First-principles data

r²SCAN+rVV10, from the optical spectrum run on In3S (R-3m) finished: Drude plasma frequency = 5.84 eV
r²SCAN, from the optical spectrum run on SnPdRh (Pnma) finished: Drude plasma frequency = 4.15 eV
PBEsol, from the optical spectrum run on La8Ge5Te (I-4), wavelength: 633, thickness: 10 finished: Drude plasma frequency = 1.83 eV
r²SCAN, from the optical spectrum run on Be2Zr3B4 (C2/m) finished: Drude plasma frequency = 4.93 eV
r²SCAN, from the optical spectrum run on Ga2Cr4CN (P-3m1) finished: Drude plasma frequency = 1.89 eV
r²SCAN, from the optical spectrum run on Pd5Mg2Y (I4/mmm) finished: Drude plasma frequency = 4.46 eV
r²SCAN, from the optical spectrum run on Rh2PuSi2 (I4/mmm) finished: Drude plasma frequency = 1.84 eV
r²SCAN, from the optical spectrum run on Tm2Ir3Ga9 (Cmcm) finished: Drude plasma frequency = 3.59 eV
r²SCAN, from the optical spectrum run on Y2In2Te (R-3m) finished: Drude plasma frequency = 4.13 eV
r²SCAN, from the optical spectrum run on Cr2ThB6 (Immm) finished: Drude plasma frequency = 3.45 eV
PBEsol, from the optical spectrum run on TbS (Pm-3m), wavelength: 633, thickness: 10 finished: Drude plasma frequency = 5.40 eV
r²SCAN, from the optical spectrum run on AlFeNb6 (Pm-3) finished: Drude plasma frequency = 2.95 eV
r²SCAN, from the optical spectrum run on Cd4Rb3 (Cmcm) finished: Drude plasma frequency = 2.82 eV
r²SCAN, from the optical spectrum run on Zr4HfScGe4 (P4/m) finished: Drude plasma frequency = 2.60 eV
r²SCAN, from the optical spectrum run on UNiZn (P-62m) finished: Drude plasma frequency = 1.82 eV
r²SCAN, from the optical spectrum run on Pd6Si (Cmcm) finished: Drude plasma frequency = 3.54 eV
r²SCAN+rVV10, from the optical spectrum run on Hf2Se (Pnnm), wavelength: 633, thickness: 10 finished: Drude plasma frequency = 2.72 eV
r²SCAN, from the optical spectrum run on Co2BiO6 (P-31m), wavelength: 633, thickness: 10 finished: Drude plasma frequency = 2.13 eV
r²SCAN, from the optical spectrum run on Ti4ScN6 (Cmcm), wavelength: 5000, thickness: 10 finished: Drude plasma frequency = 2.55 eV
r²SCAN, from the optical spectrum run on GaMoO2 (P2/c) finished: Drude plasma frequency = 2.57 eV
PBEsol, from the optical spectrum run on Sr5Ge2Bi (I4/mcm), wavelength: 633, thickness: 10 finished: Drude plasma frequency = 1.79 eV
PBEsol, from the optical spectrum run on Y2SrO2 (I4/mmm), wavelength: 1550, thickness: 10 finished: Drude plasma frequency = 2.57 eV
r²SCAN+rVV10, from the optical spectrum run on Sc6SbSe4 (Cmcm) finished: Drude plasma frequency = 2.08 eV
r²SCAN, from the optical spectrum run on AlHoGe (Cmcm) finished: Drude plasma frequency = 4.25 eV